First-principles data

Within LDA, a 2D slab of Cr2Se2Te (2L, twist angle 0°, Te aligned over a subsurface Se atom) (remark: doubtful) is found to have an electron work function of 5.37 eV.